Calculated properties

Task: estimate the r2SCAN+rVV10 result for the (310) surface of Zn2SnSb2 (space group C2/m).
Answer: work function 4.3 eV

Q: What does r2SCAN+rVV10 give for a (061) slab of GeTe (space group Cmcm)?
A: The work function is 4.8 eV.
Experiment gives GeTe (R3m) a work function of 4.8 eV (2e+20 carriers per cm³, p-type, from Al-Al2O3-GeTe junction, tunnelling).

Task: estimate the r2SCAN meta-GGA result for a (210) slab of Tb3SnB (space group Pm-3m).
Answer: work function 3.2 eV

Task: estimate the r2SCAN meta-GGA result for the (211) surface of Ti5CrIn2 (space group I4/mcm).
Answer: work function 3.8 eV

Q: What does r2SCAN meta-GGA give for a (130) slab of Cr3GeC (space group Cmcm)?
A: The work function is 4.6 eV.

Task: estimate the r2SCAN meta-GGA result for the (10-11) surface of SrCu4As2 (space group R-3m).
Answer: work function 3.8 eV

Q: What does DFT (PBEsol) give for a (102) slab of CaCoN (space group P42/mmc)?
A: The work function is 3.5 eV.

Q: What does r2SCAN meta-GGA give for a (10-11) slab of YFe3Si2 (space group P6/mmm)?
A: The work function is 4.2 eV.

Task: estimate the r2SCAN meta-GGA result for a (010) slab of Th2Mn2In (space group Cmmm).
Answer: work function 4.2 eV

Task: estimate the r2SCAN meta-GGA result for a (130) slab of SrCr4N4 (space group I4/m).
Answer: work function 2.9 eV

Task: estimate the r2SCAN meta-GGA result for a (201) slab of TcRu3 (space group Pmmn).
Answer: work function 4.7 eV

Task: estimate the r2SCAN+rVV10 result for a (101) slab of In2Ge2Te (space group I41/amd).
Answer: work function 4.3 eV

Q: What does r2SCAN meta-GGA give for a (103) slab of MoSi (space group P4/nmm)?
A: The work function is 4.5 eV.

Q: What does DFT (PBEsol) give for a (100) slab of ScCoPdSn (space group P4/nmm)?
A: The work function is 4.0 eV.

Q: What does r2SCAN meta-GGA give for the (210) surface of RuCuZn2 (space group Fm-3m)?
A: The work function is 4.4 eV.

Task: estimate the DFT (PBEsol) result for a (211) slab of W2B (space group I4/mcm).
Answer: work function 4.9 eV